First-principles data

Compound & Space group & Method & Result \\
\hline
HfZr2InN & P4/mmm & DFT (r2SCAN) & electrons per atom (filled shells, Hf 5d) 2.8; band centre from the Fermi level (filled shells, Hf 5d) -2.61 eV; electrons per atom (filled shells, Zr 4d) 3.0; band centre from the Fermi level (filled shells, Zr 4d) -2.36 eV; electrons per atom (filled shells, In 5s) 1.1; band centre from the Fermi level (filled shells, In 5s) -6.82 eV \\
fcc ErH2 & - & DFT (r2SCAN) & mean interband ε2 from 800 to 2500 nm 0.00 \\
Ca2MgScSe4 & P2/m & DFT (r2SCAN) & permittivity at 633 nm (ε1) 3.6; permittivity at 633 nm (ε2) 0.98 \\
LiMn(PO4)2 & P-1, triclinic & r2SCAN+U & electron density of states mass 12 m_e; effective density of conduction states at 300 K 1.1e+21 per cm³; distance to the next conduction band of its spin 0.96 eV; hole mass 4.8 m_e; hole density of states mass 9.6 m_e; effective density of valence states at 300 K 7.5e+20 per cm³ \\